Calculations on triclinic ordered BeSn₀.₅Ge₀.₅P₀.₅As₁.₅ (P1) (external pressure of 1.5 GPa) with hybrid DFT (HSE06) yield an electron effective mass of 0.31 mₑ.
Calculations on In7AlN8 (Amm2) with DFT (r2SCAN) (remark: doubtful: the gap is so narrow that the bands may be inverted) yield an electron effective mass of 0.04 mₑ.
Calculations on tetragonal Mn₂P (I4/mcm) with DFT (r2SCAN) yield a density ρ of 7.372 g/cc, a mean nearest-neighbour distance of 2.264 Å, a unit-cell parameter a of 5.137 Å, a lattice parameter c of 4.809 Å and an avg. NN distance at the P site (10 neighbors) of 2.292 Å. When Mn2P (phase not stated) is measured, the density is 6.32 g/cm³ (hexagonal).
Calculations on tetragonal Ca₂MgO₇Si₂ (P-42₁m) with DFT (r2SCAN) yield a unit-cell parameter a of 7.828 Å, a lattice parameter c of 4.989 Å, a density ρ of 2.961 g/cc and a mean nearest-neighbour distance of 1.775 Å. In experiments on it, a = 7.843, c = 5.01 Å (melilite, 298 K, X-ray diffraction) and the density is 2.94 g/cm³ (akermanite, mineral specific gravity).